With DFT (PBEsol), we obtain for silicon replacing gallium in rhombohedral ordered In0.5Ga0.5AlO3 (space group R3) (1 in 4) a substitution energy of -0.19 eV.
With DFT (PBE), we obtain for Ga on the Mg site (GaMg) in MgZnSiGeO$_{6}$ (space group R3) (1 in every 4 substituted) a substitution energy of 4.50 eV.
With DFT (LDA), we obtain for Pb substituting for Ga (site 2 of 2) in In2Ga2AlSb5 (space group C2) (1 in 6) (remark: doubtful: it includes the strain energy of another functional's geometry) a substitution energy of 1.01 eV.
Calculations on In substituting for Ge (site 3 of 3) in Ge3Si3N8 (space group Pm) (1 in 6) with PET-MAD-S 1.6 (machine-learned potential) yield a substitution energy of 3.07 eV.